Calculated properties

hexagonal CdAl$_{2}$B$_{6}$ [#191] was studied in DFT-PBEsol, where its density of states within about 0.2 eV of the Fermi level equals 0.104 states/eV per atom.
rhombohedral Hf$_{3}$Ru$_{4}$Zn [#166] was studied in DFT (LDA), where its density of states within about 0.2 eV of the Fermi level equals 0.486 states/eV per atom.
Ru2NiCuAl6 [Amm2] was studied in DFT-r2SCAN, where its density of states within about 0.2 eV of the Fermi level equals 0.447 states/eV per atom.
orthorhombic RePd$_{5}$ [#65] was studied in DFT-PBEsol, where its density of states within about 0.2 eV of the Fermi level equals 0.915 states/eV per atom.